Simulation summary

Si on As's site with added H near the interface of Al2O3 on As-terminated In0.5Ga0.5As(001) (3.8 Å into the In0.5Ga0.5As from interface 1, the upper As-terminated (001) face of In0.5Ga0.5As against Al2O3) was studied in r2SCAN (remark: one site in one model; not checked against measurements), where its H binding energy, E_F at the valence band top of In0.5Ga0.5As, reference interstitial H 9.1 Å into In0.5Ga0.5As, positive when bound equals 0.94 eV, its binding energy of H (positive for bound) referenced to the H interstitial 9.1 Å deep in In0.5Ga0.5As, E_F at midgap of In0.5Ga0.5As equals 0.94 eV and its binding energy of H (positive for bound) referenced to the H interstitial 9.1 Å deep in In0.5Ga0.5As, E_F at the conduction-band minimum of In0.5Ga0.5As equals 0.94 eV.